First-principles data

Calculations on Pd(Zr) in baddeleyite (ZrO2) (charge +1, spin 1/2, about C1 symmetry, nucleus: O with 3 Zr at 2.05 to 2.21 Å, 2.76 Å from the atom with the most spin) with PBEsol on HSE06 geometries (remark: a lower, rearranged state exists; the sign means little, as η is near 1) yield a nuclear quadrupole coupling constant of ¹⁷O of 1.10 MHz.
Calculations on Mn(Hf) in zircon-type HfSiO4 (charge +2, spin 5/2, about Cs symmetry, nucleus: O with 1 Si at 1.66 Å, 1 Mn at 1.85 Å and 1 Hf at 2.21 Å, 1.85 Å from the atom with the most spin) with HSE06 (remark: the sign means little, as η is near 1) yield a nuclear quadrupole coupling constant of ¹⁷O of 5.82 MHz and a ηQ of 0.91.